Calculated properties

We ran transition-state theory on HSE06-D3(BJ)//r2SCAN+rVV10 on the reaction O-H* + SiHMe(OEt)2 → O-SiHMe(OEt)* + EtOH (first ligand exchange) on amorphous SiO2 with an areal OH density of 4.1 groups/nm² (surface supercell of 1.45 nm²) (remark: r2SCAN+rVV10 missed its lab check on barriers; one patch of a glass that a learned potential made) and found that its log10 of the rate constant of crossing the barrier in s⁻¹ (from the adsorbed state, 100 °C) is -3.9, its log10 of the rate constant of crossing the barrier in s⁻¹ (from the adsorbed state, 200 °C) is -0.3, its log10 of the rate constant of crossing the barrier in s⁻¹ (from the adsorbed state, 300 °C) is 1.9 and its log10 of the rate constant of crossing the barrier in s⁻¹ (from the adsorbed state, 400 °C) is 3.5. We ran transition-state theory on HSE06-D3(BJ)//r2SCAN+rVV10 on the etch step (*Si)SiCl3 → *SiCl + SiCl2(g) (SiCl2 leaving; once the site has reacted with 2 HCl) on Si(100)-(2×1), with one Cl on each dimer atom (1.18 nm² cell) (remark: r2SCAN+rVV10 missed its lab check on barriers; includes the strain of a crowded layer) and found that its log10 of the rate constant of crossing the barrier in s⁻¹ (25 °C) is -15.3, its log10 of the rate constant of crossing the barrier in s⁻¹ (250 °C) is -3.1 and its log10 of the rate constant of crossing the barrier in s⁻¹ (600 °C) is 3.4. When the etch step (*Ge)2GeCl2 → the surface without it + GeCl2(g) (GeCl2 leaving; once the site has reacted with 1 HCl) on Ge(111) covered by 1 ML Cl (one per top Ge atom) (cell area 1.25 nm²) is calculated with transition-state theory on r2SCAN+rVV10 (remark: this method missed its lab check on barriers; includes the strain of a crowded layer; the products lie above the transition state), the log10 of the rate constant of crossing the barrier in s⁻¹ (25 °C) is -2.3, the log10 of the rate constant of crossing the barrier in s⁻¹ (250 °C) is 4.9 and the log10 of the rate constant of crossing the barrier in s⁻¹ (600 °C) is 8.8. When the etch step (*N)3Si(NH2) + HF(g) + HF(g) → (*N)2SiF(NH2) + *NH + HF(g) (HF breaking the Si-N back bond, with a second HF as the proton's relay) on NH2/NH-terminated β-Si3N4(10-10) (4.5 NH2/nm², 4.5 NH/nm²) (in-plane cell area of 1.32 nm²) is calculated with transition-state theory on r2SCAN+rVV10 (remark: this method missed its lab check on barriers; a higher saddle may lie on the way; a lower adsorbed state, with the proton already passed, may exist; a lower path may exist; a proton is already shared or passed in the adsorbed state; the saddle covers only a later part of the step), the log10 of the rate constant of crossing the barrier in s⁻¹ (from the adsorbed state, 25 °C) is -21.3, the log10 of the rate constant of crossing the barrier in s⁻¹ (from the adsorbed state, 250 °C) is -6.5 and the log10 of the rate constant of crossing the barrier in s⁻¹ (from the adsorbed state, 600 °C) is 1.5. When the etch step (*C)3SiH + HF(g) + H2O(g) → (*C)3SiF + H2(g) + H2O(g) (HF replacing H, with H2O as the proton's relay) on 4H-SiC(0001), with one H on each top Si atom (0.98 nm² cell) is calculated with transition-state theory on rev-vdW-DF2//r2SCAN+rVV10 (remark: r2SCAN+rVV10 missed its lab check on barriers; on the hexagonally stacked one of this polytype's two terraces), the log10 of the rate constant of crossing the barrier in s⁻¹ (from the adsorbed state, 25 °C) is -12.4, the log10 of the rate constant of crossing the barrier in s⁻¹ (from the adsorbed state, 250 °C) is -2.8 and the log10 of the rate constant of crossing the barrier in s⁻¹ (from the adsorbed state, 600 °C) is 2.1. We ran transition-state theory on ωB97M-V//r2SCAN+rVV10 on the reaction O-Zr(C5H5)(NMe2)2* → O-Zr(C5H5)(NMeCH2)* + HNMe2 (hydrogen transfer between ligands; following O-H* + ZrCp(NMe2)3 → O-Zr(C5H5)(NMe2)2* + HNMe2; the grafted Zr is bonded to two O of the surface) on hydroxylated m-ZrO2(-111) with 4.5 bridging OH groups per nm² (surface supercell of 1.33 nm²) (remark: not checked against measurements; the products lie above the transition state) and found that its log10 of the rate constant of crossing the barrier in s⁻¹ (100 °C) is -15.8, its log10 of the rate constant of crossing the barrier in s⁻¹ (200 °C) is -9.7, its log10 of the rate constant of crossing the barrier in s⁻¹ (300 °C) is -5.7 and its log10 of the rate constant of crossing the barrier in s⁻¹ (400 °C) is -2.9. When the reaction O-H* + Si2Cl6 → O-Si(SiCl3)Cl2* + HCl (first ligand exchange; SiCl3 = trichlorosilyl) on hydroxylated m-HfO2(-111) with 2.3 terminal and 2.3 bridging OH groups per nm² (surface supercell of 1.31 nm²) is calculated with transition-state theory on rev-vdW-DF2//r2SCAN+rVV10 (remark: r2SCAN+rVV10 missed its lab check on barriers; a higher saddle may lie on the way; the saddle may be that of another motion), the log10 of the rate constant of crossing the barrier in s⁻¹ (from an intermediate, 100 °C) is 4.3, the log10 of the rate constant of crossing the barrier in s⁻¹ (from an intermediate, 200 °C) is 6.2, the log10 of the rate constant of crossing the barrier in s⁻¹ (from an intermediate, 300 °C) is 7.5 and the log10 of the rate constant of crossing the barrier in s⁻¹ (from an intermediate, 400 °C) is 8.3. When the reaction H* + H* → H2(g) (recombinative desorption) at neighbouring atoms of two dimers in one row (Si-H and Si-H) on H-covered Si0.75Ge0.25(001)-2×1, strained to the lattice of Si (−1.0%) (2.36 nm² cell) is calculated with transition-state theory on ωB97M-V//r2SCAN+rVV10 (remark: r2SCAN+rVV10 missed its lab check on barriers; one random arrangement of the alloy), the log10 of the rate constant of crossing the barrier in s⁻¹ (400 °C) is -6.8, the log10 of the rate constant of crossing the barrier in s⁻¹ (600 °C) is -1.9, the log10 of the rate constant of crossing the barrier in s⁻¹ (800 °C) is 1.1 and the log10 of the rate constant of crossing the barrier in s⁻¹ (1000 °C) is 3.2. We ran transition-state theory on rev-vdW-DF2//r2SCAN+rVV10 on the reaction MoO2Cl* → MoO2* + Cl* (further dissociation; following MoO2Cl2 → MoO2Cl* + Cl*; the grafted Mo is bonded to two O of the surface) on bare (101) surface of anatase TiO2 (surface supercell of 1.16 nm²) (remark: not checked against measurements) and found that its log10 of the rate constant of crossing the barrier in s⁻¹ (100 °C) is -1.1, its log10 of the rate constant of crossing the barrier in s⁻¹ (200 °C) is 1.6, its log10 of the rate constant of crossing the barrier in s⁻¹ (300 °C) is 3.5 and its log10 of the rate constant of crossing the barrier in s⁻¹ (400 °C) is 4.7. We ran transition-state theory on HSE06-D3(BJ)//r2SCAN+rVV10 on the reaction O-H* + O-GaMe2* → (O)2GaMe* + CH4 (later ligand exchange; following O-H* + GaMe3 → O-GaMe2* + CH4; the grafted Ga is bonded to two O of the surface) on amorphous InGaZnO4 with an areal OH density of 6.9 groups/nm² (surface supercell of 1.16 nm²) (remark: r2SCAN+rVV10 missed its lab check on barriers; one patch of a glass that a learned potential made; other bonds change too) and found that its log10 of the rate constant of crossing the barrier in s⁻¹ (100 °C) is -5.8, its log10 of the rate constant of crossing the barrier in s⁻¹ (200 °C) is -1.9, its log10 of the rate constant of crossing the barrier in s⁻¹ (300 °C) is 0.7 and its log10 of the rate constant of crossing the barrier in s⁻¹ (400 °C) is 2.5. We ran transition-state theory on RPBE//r2SCAN+rVV10 on the etch step *MoCl2 + *Cl → MoCl3(g) (the Mo is an adatom, and takes Cl from the terrace) on Mo(110) with 5.4 Cl per nm² on its terrace (1.12 nm² cell) (remark: not checked against measurements; a structure isn't fully relaxed; the products lie above the transition state) and found that its log10 of the rate constant of crossing the barrier in s⁻¹ (25 °C) is 1.1, its log10 of the rate constant of crossing the barrier in s⁻¹ (250 °C) is 6.3 and its log10 of the rate constant of crossing the barrier in s⁻¹ (600 °C) is 9.0. When the reaction SiH3* → SiH* + H2(g) (elimination from an adsorbed fragment; the group's H leaves with one of its own H atoms) at the two atoms of one dimer (Ge-SiH3 and Ge-H) on otherwise H-covered Si(001)-2×1 (2.36 nm² cell) is calculated with transition-state theory on rev-vdW-DF2//r2SCAN+rVV10 (remark: not checked against measurements), the log10 of the rate constant of crossing the barrier in s⁻¹ (400 °C) is -1.4, the log10 of the rate constant of crossing the barrier in s⁻¹ (600 °C) is 2.0, the log10 of the rate constant of crossing the barrier in s⁻¹ (800 °C) is 4.1 and the log10 of the rate constant of crossing the barrier in s⁻¹ (1000 °C) is 5.6. When the reaction Sn (second layer) + Ge (top layer) → Sn (top layer) + Ge (second layer) (direct exchange between the top two layers; the two bonded atoms swap places directly, with no adatom or vacancy to help) on 2×1 reconstruction of the clean Ge(001) surface (surface supercell of 2.56 nm²) is calculated with transition-state theory on r2SCAN+rVV10 (remark: not checked against measurements; a bare dimer is flat rather than buckled in some state; a structure isn't fully relaxed; its electronic state is in doubt), the log10 of the rate constant of crossing the barrier in s⁻¹ (300 °C) is 1.4, the log10 of the rate constant of crossing the barrier in s⁻¹ (400 °C) is 3.2 and the log10 of the rate constant of crossing the barrier in s⁻¹ (500 °C) is 4.5. We ran transition-state theory on r2SCAN+rVV10 on the etch step *TaCl3 + *Cl → TaCl4(g) (the Ta is an adatom, and takes Cl from the terrace) on Ta(110) with 4.9×10¹⁴ Cl/cm² on its terrace (cell area 1.23 nm²) (remark: not checked against measurements; a higher saddle may lie on the way; the products lie above the transition state) and found that its log10 of the rate constant of crossing the barrier in s⁻¹ (25 °C) is 4.5, its log10 of the rate constant of crossing the barrier in s⁻¹ (250 °C) is 8.0 and its log10 of the rate constant of crossing the barrier in s⁻¹ (600 °C) is 9.8. When the etch step *RuOCl2 + *Cl → RuOCl3(g) (the Ru is an adatom, and takes Cl from the terrace) on Ru(0001) with 6.0×10¹⁴ Cl/cm² on its terrace (cell area 1.01 nm²) is calculated with transition-state theory on RPBE//r2SCAN+rVV10 (remark: not checked against measurements; a structure isn't fully relaxed; its electronic state is in doubt; the products lie above the transition state), the log10 of the rate constant of crossing the barrier in s⁻¹ (25 °C) is 10.0, the log10 of the rate constant of crossing the barrier in s⁻¹ (250 °C) is 11.2 and the log10 of the rate constant of crossing the barrier in s⁻¹ (600 °C) is 11.8. We ran transition-state theory on r2SCAN+rVV10 on the etch step *IrO + *O → IrO2(g) (the Ir is an adatom, and takes O from the terrace) on Ir(111) with 3.9×10¹⁴ O/cm² on its terrace (cell area 1.02 nm²) (remark: not checked against measurements; a higher saddle may lie on the way; the products lie above the transition state) and found that its log10 of the rate constant of crossing the barrier in s⁻¹ (25 °C) is -1.1, its log10 of the rate constant of crossing the barrier in s⁻¹ (250 °C) is 5.0 and its log10 of the rate constant of crossing the barrier in s⁻¹ (600 °C) is 8.2.